First-principles data

At the LAK on r2SCAN geometries level, an O atom (bonded to 2 Ga and 1 Zn; 3.74 Å from the defect) at interstitial H (charge -1; as a hydroxyl; nearest metals Zn at 2.3 Å, Zn at 2.4 Å, Ga at 2.6 Å, In at 2.6 Å and In at 3.0 Å) in amorphous In-Ga-Zn oxide (In:Ga:Zn = 1:3:2) (remark: such values missed their lab check; a learned potential made the glass; metals trap two of the electrons, and in HSE06 such forms are almost never as stable as charge +1) shows a ¹⁷O NMR quadrupolar coupling parameter C_Q of 5.01 MHz.